Computed values

Formula; Space group; Theory; Heat of formation [eV/atom]
orthorhombic Li2MgBr4; #65; PET-OMat-S (machine-learned potential); -1.65
Sc3Cu2Zn; P4/mmm; r²SCAN; -0.33